Crystal & Symmetry & Case & Method & Remark & Result \\
\hline
FeAl$_2$ & Fddd, no. 70 & Rh$_{Fe}$ defect, site fraction 1/16 & HSE06 & doubtful & calculated E$_{LUMO}$ − E$_{HOMO}$ 0.000 eV; net magnetic moment of the simulation cell (spin only) 1 Bohr magnetons; largest single-site spin moment (m$_{max}$) 2.404 Bohr magnetons \\
MgCdZn$_2$O$_4$ & I-4, no. 82 & As$_{O}$ defect, site fraction 1/16 & r²SCAN & - & calculated E$_{LUMO}$ − E$_{HOMO}$ 0.000 eV \\
SbTe & P-3m1 & Li substituting for Sb (site 2 of 3), 4.17% Li & rVV10 & - & calculated E$_{LUMO}$ − E$_{HOMO}$ 0.000 eV \\
Al7P2As3Sb2 & R3m & neutral P vacancy (site 2 of 2), 56-atom cell & DSH & doubtful & calculated E$_{LUMO}$ − E$_{HOMO}$ 0.000 eV; net magnetic moment of the simulation cell (spin only) 0.500 Bohr magnetons; largest single-site spin moment (m$_{max}$) 0.045 Bohr magnetons \\
Pb4Sn3S7 & Imm2 & neutral Sn-on-S antisite (site 3 of 7), 28-atom cell & mBEEF & - & calculated E$_{LUMO}$ − E$_{HOMO}$ 0.000 eV \\
Ruddlesden–Popper Ba$_3$Sn$_2$O$_7$ & - & Fe$_{Sn}$ defect, site fraction 1/4 & PBEsol & - & calculated E$_{LUMO}$ − E$_{HOMO}$ 0.107 eV \\
Cd4Zn3S5Te2 & R3m & neutral Cu interstitial, 42-atom cell & r²SCAN & - & calculated E$_{LUMO}$ − E$_{HOMO}$ 0.000 eV \\
CuInTe2 & I-42d & Bi substituting for Cu, 1 in 8 & r2SCAN+SOC & - & calculated E$_{LUMO}$ − E$_{HOMO}$ 0.000 eV \\